Calculated properties

MACE-MPA-0 (machine-learned potential) run on Fe5Al (C2/m), Pt substituting for Fe (next to 8 Fe), 1 in 20 finished: ΔE_sub = -0.1 eV
MACE-MPA-0 (machine-learned potential) run on HfZr3N2 (Amm2), S substituting for N (next to 1 Hf and 5 Zr), 1 in 8 finished: ΔE_sub = 1.7 eV
optB88-vdW run on MnWO4 (P-1), copper substituting for manganese, 1 of 6 replaced (remark: doubtful: it includes the strain energy of another functional's geometry) finished: ΔE_sub = 2.1 eV
BEEF-vdW run on tetragonal Zn2TiO4, selenium substituting for oxygen (next to 1 Ti and 3 Zn), 1 of 16 replaced (remark: doubtful: it includes the strain energy of another functional's geometry) finished: ΔE_sub = 3.6 eV
LDA run on CaAg5F8 (I-4), C substituting for F (2-fold site), 1 in 16 (remark: doubtful: it includes the strain energy of another functional's geometry) finished: ΔE_sub = 4.5 eV
r²SCAN run on RbMg4Sb3 (R-3m), bismuth substituting for magnesium (4-fold site), 1 of 16 replaced finished: ΔE_sub = 2.3 eV
LAK run on ordered Sn0.5Ge0.5 (P-4m2), silicon substituting for tin (site 1 of 2), 1 of 16 replaced (remark: doubtful: it includes the strain energy of another functional's geometry) finished: ΔE_sub = 0.2 eV
SCAN+rVV10 run on ScCd3InO6 (R3m), lead substituting for indium, 1 of 4 replaced (remark: doubtful: it includes the strain energy of another functional's geometry) finished: ΔE_sub = 2.1 eV
r²SCAN run on MgIrGe (P4/nmm), manganese substituting for iridium, 1 of 8 replaced finished: ΔE_sub = 0.6 eV
optB88-vdW run on Y2Sc3In2N7 (R3m), lutetium substituting for scandium (site 3 of 3), 1 of 9 replaced (remark: doubtful: it includes the strain energy of another functional's geometry) finished: ΔE_sub = 0.2 eV
SevenNet-l3i5+D3(BJ) (machine-learned potential) run on HfSnS3Se (P-1), phosphorus substituting for selenium, 1 of 4 replaced finished: ΔE_sub = 1.8 eV
r2SCAN+SOC run on Y3Sc2Sb3 (P63/mcm), lutetium substituting for yttrium, 1 of 12 replaced (remark: doubtful: it includes the strain energy of another functional's geometry) finished: ΔE_sub = 0.3 eV
r²SCAN run on A15 Ta3Au, manganese substituting for tantalum, 1 of 24 replaced finished: ΔE_sub = 0.0 eV
r²SCAN run on Ni3ZnO7 (R-3), sulfur substituting for oxygen (next to 3 Ni), 1 of 28 replaced finished: ΔE_sub = 1.4 eV
r²SCAN run on Hf2TiSiO8 (I-4m2), bismuth substituting for titanium, 1 of 4 replaced finished: ΔE_sub = 8.7 eV
N12 run on MnFe2Al (I4/mmm), indium substituting for manganese, 1 of 8 replaced (remark: doubtful: it includes the strain energy of another functional's geometry) finished: ΔE_sub = 1.6 eV
r²SCAN run on Ti3Fe8Al (P3m1), manganese substituting for titanium (next to 1 Al, 12 Fe and 3 Ti), 1 of 9 replaced (remark: doubtful) finished: ΔE_sub = 0.8 eV
LDA run on Ti3WSi8 (C222), indium substituting for silicon (next to 9 Si, 4 Ti and 1 W), 1 of 16 replaced (remark: doubtful: it includes the strain energy of another functional's geometry) finished: ΔE_sub = 1.7 eV
r2SCAN+SOC run on kesterite-type Cu2ZnGeTe4, tin substituting for copper (site 1 of 2), 1 of 10 replaced (remark: doubtful: it includes the strain energy of another functional's geometry) finished: ΔE_sub = 1.7 eV
HSE06 run on CuBiO2 (Immm), phosphorus substituting for oxygen, 1 of 16 replaced (remark: doubtful: it includes the strain energy of another functional's geometry) finished: ΔE_sub = 3.9 eV
MACE-MPA-0 (machine-learned potential) run on Sc2RuAgC (P4/mmm), gold substituting for ruthenium, 1 of 6 replaced finished: ΔE_sub = 0.6 eV
GGA-PBEsol run on NiAl2O4 (I41/amd), arsenic substituting for aluminum, 1 of 8 replaced finished: ΔE_sub = 6.1 eV
HSE06 run on La7In (Fm-3m), lead substituting for indium, 1 of 4 replaced finished: ΔE_sub = -0.3 eV
r²SCAN run on orthorhombic YAlO3, tin substituting for yttrium, 1 of 8 replaced finished: ΔE_sub = 7.6 eV